Calculated properties

monoclinic ScOF (P21/c); r²SCAN; net magnetic moment μ: 0.00 μB per atom